{"compound": "diamond cubic Si", "space_group": "Fd-3m", "system": "Au on Si's site next to interstitial C, charge 0, spin 3/2, about Cs symmetry, nucleus: C with 3 Si at 1.81 to 1.83 Å, part of the defect and with the most spin", "method": "r2SCAN on HSE06 geometries", "remark": "a state with opposed spins is lower; the ground state is unsure", "net spin on the atom (in its Voronoi cell) [electrons]": 0.581}